First-principles data

We ran r2SCAN+rVV10 on bis(N,N'-diisopropylacetamidinato)cobalt adsorbed on a full inhibitor layer of (dimethylamino)trimethylsilane (bound by SiMe3(NMe2) + H* → SiC3H9* + C2H7N; 2.8 per nm²) on OH-terminated amorphous SiO2 (4.1 OH nm⁻²) (1.45 nm² cell) (remark: one patch of a glass that a learned potential made; the slab has a lower form) and found that its shortest distance from the molecule's Co to an inhibitor's H is 2.91 Å, its height of the precursor's Co above the undisturbed layer's top heavy atom is 2.7 Å and its net Bader charge of the adsorbed molecule is 0.01 e. When the reaction O-H* + MoCl5 → O-MoCl4* + HCl at a full inhibitor layer of phenylphosphonic acid (bound by PhPO3H2 + OH* → PC6H6O3* + H2O; 3.6 per nm²) on OH-terminated amorphous Al2O3 (7.2 OH nm⁻²) (1.11 nm² cell) is calculated with HSE06-D3(BJ)//r2SCAN+rVV10 (remark: not checked against measurements; one patch of a glass that a learned potential made; other bonds change too; the slab has a lower form), the reaction energy (from the separated reactants to the adsorbed products) is 1.75 eV and the reaction energy (from the separated reactants to the separated products) is 1.80 eV. When the reaction [C2H4S2]H* + Ru(EtCp)2 → [C2H4S2]Ru(EtCp)* + EtCpH (Ru(EtCp)2 = bis(ethylcyclopentadienyl)ruthenium) at a full inhibitor layer of 1,2-ethanedithiol (bound by ethanedithiol → C2H5S2* + ½ H2; 3.4 per nm²) on TiN(100) (clean surface) (1.78 nm² cell, gas at 10 Pa) is calculated with transition-state theory on rev-vdW-DF2//r2SCAN+rVV10 (remark: not checked against measurements; an unconfirmed saddle; other bonds change too; the reference layer relaxed to a lower form; with estimated vibrations), the log10 of the net rate per site in s⁻¹, ignoring competing reactions (150 °C) is -20.1, the log10 of the net rate per site in s⁻¹, ignoring competing reactions (250 °C) is -16.4 and the log10 of the net rate per site in s⁻¹, ignoring competing reactions (350 °C) is -13.9. When the reaction Ru(Et-chd)* + H2 → Ru(H2)* + Et-chd (with the co-reactant's H-H bond parted) on amorphous Ta2O5 with 4.7 OH per nm², carrying the product of Ru(PhEt)(Et-chd) → RuC8H12* + C8H10* (and then C8H10 leaves to the gas) (1.27 nm² cell) is calculated with optB88-vdW//r2SCAN+rVV10 (remark: not checked against measurements; one patch of a glass that a learned potential made; the precursor's own reaction is doubtful; the slab has a lower form), the reaction energy (from the separated reactants to the separated products) is 1.10 eV. When the reaction N-H* + Ru(dmbd)(CO)3 → N-Ru(CO)3(dmbd·H)* (Ru(dmbd)(CO)3 = tricarbonyl(2,3-dimethylbutadiene)ruthenium) on a-Si2N2O with NH2, OH and NH surface densities of 1.7, 3.4 and 3.4 nm⁻² (1.18 nm² cell) is calculated with r2SCAN+rVV10 (remark: not checked against measurements; its edge-sharing tetrahedra may be unusually reactive; one patch of a glass that a learned potential made; the slab has a lower form), the reaction energy (from the separated reactants to the adsorbed products) is 0.65 eV. We ran optB88-vdW//r2SCAN+rVV10 on the reaction [C6H6N]* + Hf(OiPr)4 → OiPr* + [C6H6N]Hf(OiPr)3 (Hf(OiPr)4 = tetraisopropoxohafnium) at a full inhibitor layer of aniline (bound by aniline + OH* → C6H6N* + H2O; 4.2 per nm²), less one molecule per cell, on amorphous HfO2 with 6.7 OH per nm² (1.19 nm² cell) (remark: not checked against measurements; from a constrained structure, not a true saddle; one patch of a glass that a learned potential made) and found that its transition-state energy (relative to the separated reactants) is -0.79 eV. When the reaction O-[C3H9Si]* + MoCl5 → O-MoCl4* + [C3H9Si]Cl at a full inhibitor layer of (dimethylamino)trimethylsilane (bound by SiMe3(NMe2) + H* → SiC3H9* + C2H7N; 2.3 per nm²) on hydroxylated rutile SnO2(110), with 4.7 terminal OH and 4.7 bridging OH per nm² (1.29 nm² cell) is calculated with optB88-vdW//r2SCAN+rVV10 (remark: not checked against measurements; from a constrained structure, not a true saddle; sensitive to the slab's thickness), the transition-state energy (relative to the separated reactants) is 2.71 eV and the activation barrier (from the adsorbed state) is 3.21 eV. When the reaction N-H* + Hf(MeCp)2Me(OMe) → N-Hf(MeCp)2(OMe)* + CH4 (Hf(MeCp)2Me(OMe) = methoxo(methyl)bis(methylcyclopentadienyl)hafnium) on (NH2 + H)/Si(100)-(2×1) (1 NH2 and 1 H per dimer, all NH2 on the same side of the row) (1.18 nm² cell) is calculated with rev-vdW-DF2//r2SCAN+rVV10 (remark: r2SCAN+rVV10 missed its lab check on barriers; crowded by its periodic images), the activation barrier (from the adsorbed state) is 1.10 eV.